{"compound": "Mn7OF12", "space_group": "P-4", "method": "r2SCAN+U+rVV10, by a search for non-collinear orders", "total magnetic moment allowing for noncollinear order [μB per formula unit]": 0.00}
{"compound": "GaZnSe₂", "space_group": "I4̄2m, no. 121", "method": "r2SCAN+rVV10", "magnetization M [μ_B/atom]": 0.00}
{"compound": "SrAgNbO4", "space_group": "Pc", "method": "DFT (r2SCAN)", "magnetization M [μ_B/atom]": 0.00}
{"compound": "Fe₃H", "space_group": "I4̄m2, no. 119", "method": "DFT (r2SCAN)", "mean atomic volume [Å³/atom]": 9.4}